crystal  symmetry  case  method  remark  energy of substitution [eV]
monoclinic ordered Mg0.125Cd0.375Hg0.5Te  Pm  point defect Bi_{Hg} (site 1 of 4), 1 in 8  BEEF-vdW  doubtful: it includes the strain energy of another functional's geometry  0.6
cubic Pd1 Sc2  Fd-3m  point defect Co_{Pd}, 1 in 8  PET-OMat-S (machine-learned potential)  -  1.2
Y5Si3  P63/mcm  Ag substituting for Y (8-fold site), 1 in 30  PBEsol  -  1.5
Pd1 Se6 W1 Zr1  -  point defect Cl_{Se} (site 4 of 6) in a sheet, 1 in 18  r2SCAN  -  0.0
scheelite-type BaMoO4  I41/a  Pb substituting for Mo, 1 in 4  WC  doubtful: it includes the strain energy of another functional's geometry  10.4
gamma-GaSe  -  vanadium replacing Se (site 2 of 2), 1 in 14  rVV10  doubtful: the run may have ended in a false, metastable or unconverged electronic or spin state  3.9
L21 ScAu2Al  -  point defect Cd_{Al}, 1 in 8  HSE06  doubtful: it includes the strain energy of another functional's geometry  0.4
β-ZnP2  P21/c  point defect Cl_{P} (site 3 of 4), 1 in 16  HSE06  doubtful: it includes the strain energy of another functional's geometry  0.8